DFT results

When the (110) surface of LiSr4B3P6 (space group No. 229) is calculated with DFT-r2SCAN (remark: may be polar), the specific surface energy is 0.74 J m-2. When the (310) surface of Ga2Al6P6S3 (space group No. 36) is calculated with DFT-r2SCAN, the specific surface energy is 0.73 J m-2. When the (101) surface of Cu2Be13Te14 (copper beryllium telluride) (space group No. 6) is calculated with r2SCAN+rVV10 (remark: may be polar), the specific surface energy is 0.58 J m-2. We ran r2SCAN+U on the (112) surface of Cs7Cu7O12(O2)2 (space group No. 63) and found that its specific surface energy is 0.17 J m-2. When the (111) surface of Heusler YMgZn2 is calculated with DFT-r2SCAN, the specific surface energy is 1.31 J m-2. When the (210) surface of cubic double perovskite Sr2AlSbO6 is calculated with DFT-r2SCAN, the specific surface energy is 1.47 J m-2. When the (01-12) surface of ScTiH4 (space group R-3m) is calculated with r2SCAN+rVV10, the specific surface energy is 1.32 J m-2. When the (01-18) surface of Mg4O (magnesium oxide) (space group No. 166) is calculated with DFT-r2SCAN, the specific surface energy is 0.66 J m-2. When the (01-15) surface of VCr2MnAl intermetallic (space group No. 160) is calculated with DFT-r2SCAN (remark: may be polar), the specific surface energy is 2.35 J m-2. We ran DFT-r2SCAN on the (120) surface of KNa2Pb3Mg3In3Se12 (space group No. 10) and found that its specific surface energy is 0.39 J m-2. We ran DFT-r2SCAN on the (10-2) surface of LuCu6Ta7O22 (lutetium copper tantalum oxide) (space group No. 5) and found that its specific surface energy is 1.08 J m-2. We ran r2SCAN+rVV10 on the (01-12) surface of Ge3SbTe2 (space group P-3m1) and found that its specific surface energy is 0.38 J m-2.